| Compound | System | Theory | Remark | Core-level Ru 3d5/2 binding-energy shift (relative to the substrate's own line) [eV] |
|---|---|---|---|---|
| RuAl(110) (clean surface) | surface Ru atom (bonded to H, 6 Al and 4 Ru, and to C of the adsorbate; 0.1 Å above the adsorbate-free surface's top heavy atom; one of 2 alike) beside reacted GaEt3 (split into C2H5Ga (on Al and Ru) and 2 × C2H5 (on Ru)), coverage 1.00 per nm² | PBEsol ΔSCF on r2SCAN+rVV10 geometries | its lab check passed, but had no case like this; other products may be lower | 0.07 |